First-principles data

rutile (titanium dioxide), Ca_Ti | r2SCAN with HSE06 band edges (remark: the host's gap is unsure; the carriers probably lie mostly on the host's atoms) | (0/2−) CTL above the VBM 0.12 eV | (0/2−) CTL below the CBM 3.26 eV
zinc-blende Ge0.5Si0.5, Mn_Ge | r2SCAN with HSE06 band edges (remark: less sure for a partly filled d or f shell; a charge may not be stable; this method missed its lab check) | (+/0) CTL above the VBM 0.04 eV | (+/0) CTL below the CBM 1.05 eV | (−/2−) CTL above the VBM 1.02 eV | (−/2−) CTL below the CBM 0.07 eV
aluminum nitride, Ge_Al-C_N, in its lowest form at each charge | DD-r2SCAN (remark: not checked against measurements) | (+/0) CTL above the VBM 1.43 eV | pressure coefficient of ε(+1/0) − EV -1 meV/GPa | pressure derivative of the (+1/0) level depth below the conduction-band minimum 45 meV/GPa
2H-molybdenum diselenide, H_i | G0W0 from r2SCAN + r2SCAN+rVV10 relaxation energies (remark: not converged with the cell's size; not checked against measurements) | (+/0) CTL above the VBM 1.01 eV
B-tantalum pentoxide, Ag_i | r2SCAN with HSE06 band edges (remark: a lower state may be missing; less sure for a partly filled d or f shell; an unsure finite-size correction; the carriers may be the host's own; a charge may not be stable; the host's gap is unsure) | (5+/4+) CTL above the VBM 0.46 eV | (5+/4+) CTL below the CBM 4.28 eV
4H-silicon carbide, Ag_i | DD-RSH-CAM (remark: a lower state may be missing; less sure for a partly filled d or f shell; this method missed its lab check) | (2+/+) CTL above the VBM 0.53 eV | (2+/+) CTL below the CBM 2.81 eV
a vacancy of W in free-standing monolayer WS2 (2H) under 4% biaxial tension | rev-vdW-DF2 (remark: such values missed their lab check) | (0/−) CTL above the VBM 0.64 eV | (0/−) CTL below the CBM 0.37 eV | charge-state transition energy E(0/-1) on the absolute vacuum scale -5.10 eV | (−/2−) CTL above the VBM 1.53 eV | (−/2−) CTL below the CBM -0.52 eV | charge-state transition energy E(-1/-2) on the absolute vacuum scale -4.21 eV
monoclinic HfO2 [P21/c], interstitial N, net spin 1 μB at charge +2 and 0 μB at charge +1 | HISS (remark: this method missed its lab check) | (2+/+) CTL above the VBM 2.63 eV | (2+/+) CTL below the CBM 3.94 eV
ferroelectric LiNbO3 [R3c], Ti on Li's site | HSE (remark: may be too deep; less sure for a partly filled d or f shell; a charge may not be stable; the host's gap is unsure; a less sure level; this method missed its lab check) | (+/0) CTL above the VBM 4.67 eV | (+/0) CTL below the CBM 0.56 eV
substitutional Mo on the Zr site in freestanding 1T-ZrSe2 monolayer | r2SCAN+rVV10 with spin–orbit coupling (remark: depends on the cell's size; such values missed their lab check) | (+/0) CTL above the VBM -0.23 eV | (+/0) CTL below the CBM 0.92 eV | charge-state transition energy E(+1/0) on the absolute vacuum scale -6.06 eV
trigonal yttrium oxyfluoride, N_i | r2SCAN with HSE06 band edges (remark: a lower state may be missing; the host's gap may be too narrow) | (2+/+) CTL above the VBM 1.95 eV | (2+/+) CTL below the CBM 4.69 eV | (+/−) CTL above the VBM 2.78 eV | (+/−) CTL below the CBM 3.86 eV
beta-gallium oxide [C2/m, monoclinic], C_i, net spin 1 μB at charge +3 and 0 μB at charge +2, in a metastable form at charge +3 | HISS (remark: one charge is never the lowest (negative U); this method missed its lab check) | (3+/2+) CTL above the VBM 1.45 eV | (3+/2+) CTL below the CBM 3.94 eV
rhombohedral molybdenum disulfide, Y_Mo | DD-RSH-CAM (remark: the carriers may be the host's own; this method missed its lab check) | (−/2−) CTL above the VBM 0.68 eV | (−/2−) CTL below the CBM 0.70 eV
wurtzite ZnO [P63mc], Co on Zn's site, in its lowest form at each charge | r²SCAN (remark: not checked against measurements) | (+/0) CTL above the VBM 0.58 eV | pressure coefficient of ε(+1/0) − EV -8 meV/GPa | pressure derivative of the (+1/0) level depth below the conduction-band minimum 18 meV/GPa
one additional Na atom in normal-density a-SiO2 (bond-switching model), mean over cells' lowest sites | DD-PBE0 on r2SCAN geometries (remark: not checked against measurements; the glass is a bond-switching model; charge or spin leaves the guest in some cells) | (+/0) CTL above the VBM 9.08 eV
Te substituting for Mo in free-standing monolayer 2H-MoTe2 | HSE (remark: the defect holds the carrier little better than the perfect sheet does; such values missed their lab check) | (−/2−) CTL above the VBM 1.64 eV | (−/2−) CTL below the CBM -0.08 eV | charge-state transition energy E(-1/-2) on the absolute vacuum scale -3.57 eV
aluminum arsenide, B_i | G0W0 from r2SCAN + r2SCAN relaxation energies (remark: a lower state may be missing; not converged with the cell's size; not checked against measurements) | (+/0) CTL above the VBM 1.54 eV | (0/−) CTL above the VBM 1.74 eV
Al3YN4 [Cm, monoclinic], B_i, an ordered alloy | G0W0 from r2SCAN + r2SCAN relaxation energies (remark: a lower state may be missing; a charge may not be stable; the host's gap may be too narrow; not converged with the cell's size; not checked against measurements) | (+/0) CTL above the VBM 3.26 eV | (0/−) CTL above the VBM 3.29 eV
silicon, Re_Si, in its lowest form at each charge | r²SCAN (remark: one charge would lose its carrier to a band) | (+/0) CTL above the VBM -0.15 eV | pressure coefficient of ε(+1/0) − EV -10 meV/GPa | pressure derivative of the (+1/0) level depth below the conduction-band minimum -8 meV/GPa; vs lab value: Si (Fd-3m): defect level below the conduction band 0.35 eV (single crystal, for Re, donor, DLTS)
beta-silicon nitride, Au_Si | r2SCAN with HSE06 band edges (remark: spin-orbit coupling matters here, and is left out; less sure for a partly filled d or f shell; the host's gap may be too narrow) | (+/0) CTL above the VBM 0.71 eV | (+/0) CTL below the CBM 5.06 eV | (0/−) CTL above the VBM 1.55 eV | (0/−) CTL below the CBM 4.21 eV | (−/2−) CTL above the VBM 2.60 eV | (−/2−) CTL below the CBM 3.16 eV
h-boron nitride, Sr_B | r2SCAN+rVV10 with HSE06 band edges (remark: the host's gap may be too narrow; this method missed its lab check) | (+/0) CTL above the VBM 1.55 eV | (+/0) CTL below the CBM 3.96 eV | (0/−) CTL above the VBM 2.43 eV | (0/−) CTL below the CBM 3.09 eV
indium gallium zinc oxide [R3m, rhombohedral], W_Zn | r2SCAN with HSE06 band edges (remark: spin-orbit coupling matters here, and is left out; less sure for a partly filled d or f shell; an unsure finite-size correction; the host's gap may be too narrow) | (4+/3+) CTL above the VBM 2.10 eV | (4+/3+) CTL below the CBM 0.93 eV
wurtzite InN [P63mc], Zr on In's site | DD-RSH-CAM + a hydrogenic model with r2SCAN's band mass (remark: an unsure finite-size correction; less sure for a partly filled d or f shell; this method missed its lab check) | (+/0) CTL above the VBM 0.68 eV | (+/0) CTL below the CBM 0.00 eV
wurtzite beryllium oxide, Ru_i | HSE (remark: a lower state may be missing; less sure for a partly filled d or f shell; the host's gap may be too narrow; this method missed its lab check) | (3+/2+) CTL above the VBM 1.61 eV | (3+/2+) CTL below the CBM 7.96 eV | (2+/+) CTL above the VBM 5.22 eV | (2+/+) CTL below the CBM 4.34 eV | (+/0) CTL above the VBM 5.85 eV | (+/0) CTL below the CBM 3.72 eV